Simulation summary

Within r2SCAN (VASP, relaxed), substitutional In on Si site 1 (1 Ti and 4 Si neighbors) in layer 2 of the a-Ti0.50Si0.50/Si interface (sample 3) is found to have an E_seg (bulk → site) of -1.29 eV, a change in n-type Schottky barrier height of 0.191 eV and a V_doped − V_undoped of 10.2 Å^3.
Within HSE06 + spin-orbit coupling, the gallium dopant replacing silicon at site 3 of atomic plane 2 (coordinated by 4 Si) at the interface between silicon and amorphous Zr0.50Si0.50, sample 1 is found to have an E_seg (bulk → site) of -0.683 eV and a change in n-type Schottky barrier height of 0.319 eV.
Within PET-MAD (a learned potential), a (20-23) boundary between two Ru grains is found to have a grain boundary energy of 1.53 J m⁻² and an excess volume per unit grain boundary area of 0.203 Å.
Ge hopping along Si¹⁺-O-Si⁴⁺ at a Si(110)/SiO2 interface, model D (across 16: Si-O-Si 140°) was studied in HSE, where its formation energy (reference: atom in c-Si) equals 3.08 eV, its ΔE of the hop equals 1.55 eV and its E_m equals 1.56 eV.